PET-OMat-S (machine-learned potential) predicts that FeRh4AuGa2 (P4/mmm) (+3% biaxial strain in the (001) plane) (remark: doubtful: it relaxed to a cell whose proportions differ from the given one's by over 8%) has an energy relative to the unstrained cell of 8.148 meV/atom and a mean in-plane stress, positive in tension of 3.141 GPa.
MACE-MPA-0+D3(BJ) (machine-learned potential) gives Sr2Ca2MgCdP4 (No. 8) (+2% [100] uniaxial strain) an energy relative to the unstrained cell of 2.080 meV/atom and a uniaxial stress, positive in tension of 1.403 GPa.
DFT (PBEsol) gives Lu5Se4S (No. 139) (-3% isotropic strain within the (001) plane) (remark: doubtful) an energy relative to the unstrained cell of 25.66 meV/atom.
SevenNet-0 (machine-learned potential) predicts that ε-Cu3Sn (No. 59) (+2.4% shear, axes [100] and [010]) has an energy relative to the unstrained cell of 0.653 meV/atom and a shear stress of 0.601 GPa.
MACE-MPA-0 (machine-learned potential) predicts that the U-Ni-Al compound UNi4Al (No. 216) (+2% isotropic strain within the (001) plane) has an energy relative to the unstrained cell of 5.596 meV/atom and a mean in-plane stress, positive in tension of 3.169 GPa.
DFT (PBEsol) predicts that Zn2Ge2PAs3 (No. 1) (+2% [100] uniaxial strain) has an energy relative to the unstrained cell of 2.568 meV/atom and a uniaxial stress, positive in tension of 1.996 GPa.
MACE-MPA-0 (machine-learned potential) gives CdHg3S2Te2 (R3m) (-2% uniaxial strain along [1-100]) an energy relative to the unstrained cell of 1.480 meV/atom and a uniaxial stress, positive in tension of -0.718 GPa.
rVV10 gives C4Cl3CoO4Si (No. 146) (+0.75% [11-20] uniaxial strain) an energy relative to the unstrained cell of 0.017 meV/atom and a uniaxial stress, positive in tension of 0.039 GPa.